Simulation summary

- cubic SrRuO3 (Pm-3m): SevenNet-0 (machine-learned potential) (remark: not the ground state) total-energy difference E − E_Cmcm -0.71 meV atom⁻¹
- LaAlO3 (lanthanum aluminate) (I4/mcm): PBEsol total-energy difference E − E_Cmcm -82.00 meV atom⁻¹
- molybdenum trioxide-II (P2_1/m): rev-vdW-DF2 total-energy difference E − E_Cmcm -17.53 meV atom⁻¹
- CuSe (copper(II) selenide) (P6_3/mmc): PBEsol+D3(BJ) (remark: doubtful: it includes the strain energy of another functional's geometry) total-energy difference E − E_Cmcm -33.41 meV atom⁻¹
- Ag2Se (silver selenide) (Cmce): WC (remark: doubtful: it includes the strain energy of another functional's geometry) total-energy difference E − E_Cmcm 5.16 meV atom⁻¹
- tetragonal strontium zirconate: LAK (remark: doubtful: it includes the strain energy of another functional's geometry) total-energy difference E − E_Cmcm 3.31 meV atom⁻¹
- NaCl-type tin telluride: LDA (remark: doubtful: it includes the strain energy of another functional's geometry) total-energy difference E − E_Cmcm -41.95 meV atom⁻¹
- SrPbO3 (strontium plumbate) (Imma): PBE total-energy difference E − E_Cmcm -2.31 meV atom⁻¹
- beta-tin silicon (I4_1/amd): LDA (remark: doubtful: it includes the strain energy of another functional's geometry) total-energy difference E − E_Cmcm 109.8 meV atom⁻¹
- cubic perovskite strontium hafnate: MACE-MPA-0 (machine-learned potential) total-energy difference E − E_Cmcm 30.32 meV atom⁻¹
- AuO2 (gold dioxide) (P4_2/mnm): PBEsol (remark: doubtful: it includes the strain energy of another functional's geometry) total-energy difference E − E_Cmcm -118.7 meV atom⁻¹
- PbS (lead sulfide) (P6_3mc): vdW-DF2 total-energy difference E − E_Cmcm -0.89 meV atom⁻¹